Computed values

rock salt GaN [Fm-3m, no. 225] | RPA@r2SCAN | total energy per atom referenced to the wurtzite (B4) structure 469.6 meV per atom
zinc-blende BeS [F-43m] | RPA@r2SCAN | total energy per atom referenced to the wurtzite (B4) structure -5.94 meV per atom